Computed values

According to DFT-r2SCAN, a neutral Ta vacancy (6-fold site) in Ba2Ta5O9 (P4/mmm) (32-atom cell) has a density of states within about 0.4 eV of the Fermi level of 0.123 states/eV per atom.